TaMo4CN4 (space group P3m1)
functional: r2SCAN
lattice constant a: 2.893 Å
lattice constant c: 14.17 Å
density: 10.23 g/cm³
mean distance to the nearest neighbour: 2.185 Å

ScNi3B2 (space group P6/mmm)
functional: r2SCAN
volume: 10.3 Å³/atom

CaYPd4Ga2 (space group P-6m2)
functional: MACE-MPA-0 (machine-learned potential)
shear modulus (Hill average): 32.45 GPa
Young's modulus (Hill average): 84.63 GPa
elastic constant C11: 133.2 GPa
elastic constant C12: 68.69 GPa
elastic constant C13: 43.84 GPa
elastic constant C33: 90.58 GPa

2H-tungsten disulfide, -4.5% strain applied along the [1-100] axis
functional: r2SCAN+D3(BJ)
theoretical smallest direct gap: 2.106 eV
experimental value: unstrained WS2 (P63/mmc): smallest direct gap 2.0 eV (300 K, A exciton transition energy, exciton binding not added)

Rb2TlAsO4 (space group Imm2)
functional: mBEEF
remark: doubtful
hole mass (harmonic mean over directions): 1.629 m_e

W2GeSi3 (space group Cm)
functional: LDA
density of states within about 0.2 eV of the Fermi level: 0.114 states/eV per atom

YGaF6 (space group Fm-3m)
functional: r2SCAN
remark: without LO-TO splitting
top optical phonon: 654 cm-1

TaNbMn (space group Ima2)
functional: HSE06
density of states within about 0.4 eV of the Fermi level: 0.698 states/eV per atom
highest zone-centre vibration of the computed cell: 336.2 cm⁻¹
energy of mixing from Nb2Mn and Ta2Mn in the I4/mcm structure: 279.1 meV/atom